First-principles data

* Sr₂CaF₆ in P3̄m1, No. 164, (112̄0) slab, 7.9 Å film: PBE+D3 ionization potential (IP) 6.2 eV
* B1 lithium chloride, (110) slab, 5.4 Å film: PBEsol ionization potential (IP) 6.3 eV
* BP (boron phosphide), thin film exposing the (110) face, about 10 Å thick, with As for the outermost P: LAK ionization potential (IP) 5.5 eV
* NbSi₃C₄ in R3m, No. 160, (112̄0) slab, 6.3 Å film: PBEsol ionization potential (IP) 4.6 eV
* MgZnSe2 in P63mc, (10-10) surface, 3.6 Å film: LDA ionization potential (IP) 6.2 eV
* Ca₃S₂Se in P6̄m2, No. 187, (112̄0) slab, 8.0 Å film: r2SCAN ionization potential (IP) 4.8 eV
* AlH3 in R-3c, (11-20) surface, 4.5 Å film: r2SCAN+D3(BJ) ionization potential (IP) 6.7 eV
* Sb2OS2 in P4/nmm, sheet, 1 layer: revPBE+D3(BJ) ionization potential (IP) 4.4 eV
* Cr₂F₃Cl₃, 2D slab: PBEsol (remark: doubtful) ionization potential (IP) 6.2 eV
* Ta₂O₅ (tantalum pentoxide) in Cmmm, No. 65, (010) slab, 19.3 Å film: PBEsol ionization potential (IP) 5.6 eV
* wurtzite GaP in P63mc, (11-20) surface, 3.8 Å film: HSE06@PBE ionization potential (IP) 6.3 eV; vs lab value: GaP (F-43m): ionisation energy 6.01 eV
* MgSn₃O₄, 2D slab: PBE (remark: doubtful) ionization potential (IP) 5.4 eV